Calculated properties

formula, case, method, remark, bond-averaged S-Mo ICOHP for added S atoms with Mo coordination number 4 [eV], mean S-Mo bond order (ICOBI) for added S bonded to 4 Mo
"Mo(110) surface carrying 3.6 adsorbed sulfur atoms per nm², with no termination before adsorption", 0.84 nm² cell, r2SCAN+rVV10, from a provisional projection, -2.53, 0.42